Calculated properties

an O vacancy with added F near the interface of amorphous SiO2 on amorphous InGaZnO4, 1.3 Å into the amorphous InGaZnO4 from interface 1 | HISS (remark: one site in one model; shallow levels aren't counted) | thermodynamically stable charge state for all Fermi levels in the gap of amorphous InGaZnO4: 1 e
oxygen vacancy near the a-Al2O3/a-InGaZnO4 interface, distance from interface 1 into the amorphous InGaZnO4: 1.5 Å | DFT-r2SCAN (remark: one site in one model; shallow levels aren't counted; a nearby site is lower; a lower state of another sort isn't counted; a lower structure may be missing) | thermodynamically stable charge state for all Fermi levels in the gap of amorphous InGaZnO4: 2 e
Hf replacing Ga near the interface of an amorphous HfO2 layer on amorphous InGaZnO4, distance from interface 1 into the amorphous InGaZnO4: 2.9 Å | DFT-r2SCAN (remark: one site in one model; shallow levels aren't counted) | thermodynamically stable charge state for all Fermi levels in the gap of amorphous InGaZnO4: 1 e